Simulation summary

r²SCAN+rVV10 gives KYCl4 (P2/c) an average electron effective mass of 5.80 m_0.
r²SCAN+rVV10 gives C9H13N5S2 (P-1) an average electron effective mass of 7.30 m_0.
r2SCAN predicts that PbFCl-type GdOCl has an average electron effective mass of 2.90 m_0.
r²SCAN+rVV10 gives PtC10N2H8Br2Cl2 (P-1) an average electron effective mass of 4.80 m_0.
r²SCAN+U predicts that CaInUCl6 (P-31c) has an average electron effective mass of 2.90 m_0.
r²SCAN+U gives NaZnCrO4 (I-4) an average electron effective mass of 5.10 m_0.
r²SCAN+U+rVV10 predicts that C4H6MnO6 (P2_12_12_1) has an average electron effective mass of 14.00 m_0.
r2SCAN gives double perovskite LiBa2ReO6 (Fm-3m) an average electron effective mass of 1.10 m_0.